First-principles data

| compound | space group | system | functional | result |
|---|---|---|---|---|
| Co$_{4}$ScZn | F-43m | neutral cobalt on the scandium site, 24-site supercell | HSE12s | N(E) within ~0.4 eV of E$_{F}$ 0.253 states/eV per atom; spin polarization P close to the Fermi level 22.90 %; net spin magnetic moment per cell 29.81 Bohr magnetons; largest single-site spin moment (m$_{max}$) 2.351 Bohr magnetons |
| S$_{8}$TaV$_{2}$W | P-6m2 | chlorine-on-sulfur substitution (site 4 of 4), sublattice concentration 1/24 | rVV10 | N(E) within ~0.4 eV of E$_{F}$ 0.509 states/eV per atom; spin polarization P close to the Fermi level -20.94 %; net spin magnetic moment per cell 4.929 Bohr magnetons; largest single-site spin moment (m$_{max}$) 0.735 Bohr magnetons |
| C$_{2}$Ga$_{2}$Mo$_{3}$Ti | P3m1 | neutral gallium on the molybdenum site (site 3 of 3), 32-site supercell | DFT (r2SCAN) | N(E) within ~0.4 eV of E$_{F}$ 0.460 states/eV per atom |
| AgAl$_{8}$CuW$_{2}$ | P312 | niobium-on-tungsten substitution (next to 9 Al and 3 Cu), sublattice concentration 1/6 | DFT (r2SCAN) | N(E) within ~0.4 eV of E$_{F}$ 0.494 states/eV per atom |